DFT results

We ran r2SCAN on BaB2O4 (Pbcn) and found that its magnetization M is 0.00 μB per atom.